a free-standing (101) film of 6 cation layers cut from tetragonal (P42/nmc) Hf0.5Zr0.5O2, indexed on a 3.6 × 3.6 × 5.2 Å cell, Hf and Zr in alternate planes, with 2 H2O taken up on each face, doped with 1 Ti for Hf per 45 Å² cell, dopants in the middle layers
functional: LDA on r2SCAN+rVV10 geometries
remark: not checked against measurements; the doped film is only metastable; sensitive to the arrangement of H; its sign can depend on which middle layer the dopants took
change on doping in the vacuum-level step (face with the higher vacuum level before doping minus face with the lower vacuum level before doping): -0.02 eV

bare Ir(111) surface, band of the Ir-Si stretch of Si bonded to three C and Ir (mixed with the skeletal bend at Si bonded to three C and Ir; one mode per cell) at the reacting site before the step Cl* + SiMe3* → SiMe3Cl (earlier: SiMe3Cl dissociates at its bond to Cl), lateral cell size 1.0 nm²
functional: rev-vdW-DF2
mean length of the stretching bonds: 2.434 Å

bare m-ZrO₂(1̄11), band of the umbrella of CH3 bonded to Si (3 modes per cell) at the reacting site after the step SiMe3(NMe2) → SiMe3* + NMe2*, lateral cell size 1.3 nm²
functional: r2SCAN+rVV10
remark: such values missed their lab check in r2SCAN+rVV10; the product may have lower forms
harmonic wavenumber of the band's lowest mode: 1255 cm-1
harmonic wavenumber of the band's highest mode: 1268 cm-1
harmonic wavenumber (as seen by a field normal to the surface): 1268 cm-1
harmonic wavenumber (as seen by a field parallel to the surface): 1257 cm-1

Ga₂O₃ in the amorphous state, Ga atom (bonded to 4 O; 3.36 Å from the defect) at an O vacancy (charge +2; the missing O was bonded to 4 Ga; nearest metals Ga at 2.1 Å, Ga at 2.2 Å, Ga at 2.3 Å, Ga at 2.5 Å and Ga at 3.4 Å)
functional: HSE06 on r2SCAN geometries
remark: such values missed their lab check; a learned potential made the glass
quadrupole coupling C_Q of ⁷¹Ga: 13.1 MHz

o-HfO₂ (Pca2₁), N substituting for O next to F substituting for O (N_O–F_O), charge -1, spin 1/2, on the O site with 3 Hf at a mean 2.10 Å and the O site with 4 Hf at a mean 2.18 Å, about C1 symmetry, nucleus: N with 4 Hf at 2.09 to 2.20 Å, part of the defect, 4.64 Å from the atom with the most spin
functional: r2SCAN on HSE06 geometries
remark: this charge is never the stable one; the electron may be partly the host's own
quadrupole coupling eQVzz/h of ¹⁴N: 0.69 MHz
net spin on the atom (in its Voronoi cell): 0.000 electrons

clean Si(001)-(2×1) apart from the reaction site, reaction CH2* → CH* + H* (decomposition of an adsorbed fragment; the group's H moves to a surface Si atom that is two bonds from its site) bridging the two atoms of one dimer (Si and Si), 2.36 nm² slab cell
functional: transition-state theory on r2SCAN+rVV10
remark: this method missed its lab check on barriers
log10 of the rate constant of crossing the barrier in s⁻¹ (400 °C): -1.9
log10 of the rate constant of crossing the barrier in s⁻¹ (600 °C): 1.6
log10 of the rate constant of crossing the barrier in s⁻¹ (800 °C): 3.8
log10 of the rate constant of crossing the barrier in s⁻¹ (1000 °C): 5.3

bare β-Si₃N₄(101̄0) after 2 N → 3 O substitution at 3.0 nm⁻², recoil ejection of SiO3 from the surface, E_kick = 27.13 eV away from the surface along its normal, on SiO₃ as a whole incl. bridging ligands, single run, 1 Si-N and 3 O-Si anchoring bonds, Si 1.04 Å below the topmost atom, 1.32 nm² cell, 0 K
functional: r2SCAN molecular dynamics
greatest force pulling the SiO3 back: 12.0 eV/Å
rise of the SiO3 at the greatest force: 0.700 Å
angle of its flight from the normal (as the SiO3 comes clear): 35 degrees
kinetic energy of its lateral motion (as the SiO3 comes clear): 1.87 eV
kinetic energy of its rotation and vibration (as the SiO3 comes clear): 3.05 eV
kinetic energy of the slab (as the SiO3 comes clear): 2.27 eV

pristine RuO₂(110), ordered monolayer of the carboxylic acid C7H6O2 (R-COOH → RCOO* + H*, R = phenyl, H* on a surface anion)
functional: BEEF-vdW on rev-vdW-DF2 geometries
remark: not checked against measurements; r2SCAN+rVV10's magnetism here may be an artefact; a small difference, which magnifies errors; at one density or more, not every molecule is bonded to the surface; at one density or more, protons moved, so the layer isn't quite the equation's product; at one density or more, without spin, though the layer may be magnetic
reaction energy per added molecule (on going from 3.40 to 5.10 per nm², negative if favourable): -0.7 eV

ordered Mg₀.₅Zn₀.₅O (Pmc2₁), Ru substituting for Mg (Ru_Mg), chemically ordered alloy
functional: hybrid DFT (HSE06)
emission width at 300 K (hole capture at charge 0): 0.62 eV

hydroxylated hexagonal La₂O₃(0001) (10.0 OH/nm²), Cl atom (bonded to La of the surface; accepting 3 H bonds from O) of reacted Cl2 (split into 2 × Cl (on La)), areal coverage of 0.83 per square nanometer
functional: HSE06 ΔSCF on r2SCAN+rVV10 geometries
remark: its lab check passed, but had no case like this; one of several forms of this termination; the surface is metastable, as it has a lower form; other products may be lower; a little less sure, as it converged slowly
core-level Cl 2p3/2 binding energy (from the vacuum level of the adsorbate-free surface, calibrated to one measured line): 201.01 eV

near-interface Zn_Si in an a-SiO₂/a-InGaZnO₄ stack, 5.7 Å deep in the a-SiO₂ layer measured from interface 2, bonded to 4 O
functional: TASK
remark: one site in one model; shallow levels aren't counted; includes a wider rearrangement of the stack
stable charge with the Fermi level at the VBM of amorphous InGaZnO4: 0.00 e
stable charge with the Fermi level at the CBM of amorphous InGaZnO4: -2 e

2H-MoTe2 (P63/mmc) with Si on 2.08% of the Te sites (5.4×10²⁰ cm⁻³), bulk layered crystal, periodic array of neutral dopants, at the undoped r2SCAN+rVV10 lattice, no spin-orbit coupling
functional: LAK on r2SCAN+rVV10 geometries
remark: not checked against measurements
energy of the conduction valley at K relative to the band edge (undoped host): 0.172 eV
change on doping in the energy of the conduction valley at K relative to the band edge: -0.005 eV
depth of the valence valley at K below the valence band edge (undoped host): 0.025 eV
change on doping in the depth of the valence valley at K below the valence band edge: 0.011 eV

Nb₄N₃ (I4/mmm), vacancy-mediated migration of Bi, replacing niobium, with a niobium-site vacancy as its partner
functional: PBEsol on r2SCAN geometries
remark: not checked against measurements; the host rearranges differently round the pair and the lone vacancy
solute-vacancy binding energy (positive if they attract): 2.04 eV

the reaction Ni(tmeda)Cl2* + Zn* → Ni(tmeda)Cl* + ZnCl* on Ni(111), tmeda: tetramethylethylenediamine
functional: rev-vdW-DF2
remark: this method missed its lab check; only an estimate, as no saddle converged
activation barrier from the separately adsorbed reactants: 0.21 eV

4H-SiC (P63mc), Er on Si's site, 4H polytype, quasi-cubic (k) Si site, charge +1, 2 unpaired electrons, no free-carrier scattering, averaged over directions
functional: PBEsol (partly with r2SCAN force constants) + T-matrix and Boltzmann transport
remark: the same calculation in r2SCAN missed its lab check on dopants that give free carriers; the defect's scattering is probably a little low; leaves out scattering by the defect's spin or reorientation; rough, as it's largely extrapolated to long waves; rough, as its electronic state depends on the k-points; sensitive to a small gap between the defect's levels
lattice thermal conductivity at 300 K (1e21 defects/cm³): 29.0 W/(m K)

BAs (space group F-43m) doped with Si to 1.1×10²¹ cm⁻³ (3.12% substitution of As), neutral dopants arranged periodically, fixed undoped r2SCAN cell, without spin-orbit interaction
functional: LAK on r2SCAN geometries
remark: not checked against measurements
band velocity relative to the undoped band's (corrected for the array's band folding, at the Fermi surface): 0.98
spectral weight kept by the unfolded band (at the Fermi surface): 96 %
share of the band on Si (at the Fermi surface): 3.2 %
share of the band on the replaced atom before doping (at the Fermi surface): 1.7 %